harmonic transition-state theory on RPBE//rev-vdW-DF2 predicts that the reaction Mo(N(CH3)2)4* → Mo(CH3NCH2)(N(CH3)2)3* + H* on Mo(110) precovered with 4.6 NH per nm² (1.75 nm² surface supercell) (remark: may be too fast, as any rise to the separated fragments isn't counted; the reactant is unbound in this method, so this means little) has a log10 of the forward rate constant in s⁻¹ (200 °C) of 9.6, a log10 of the forward rate constant in s⁻¹ (300 °C) of 10.2 and a log10 of the forward rate constant in s⁻¹ (400 °C) of 10.6.
harmonic transition-state theory on RPBE//rev-vdW-DF2 gives the reaction TaF5* + H* → TaF4* + HF* on Al-terminated Al3Ta(110) (remark: the saddle has no imaginary mode on a rigid slab) a log10 of the forward rate constant in s⁻¹ (200 °C, per site at unit coverages) of -5.1, a log10 of the forward rate constant in s⁻¹ (300 °C, per site at unit coverages) of -2.0, a log10 of the forward rate constant in s⁻¹ (400 °C, per site at unit coverages) of 0.2 and a log10 of the backward rate constant in s⁻¹ (300 °C, per site at unit coverages) of 3.7.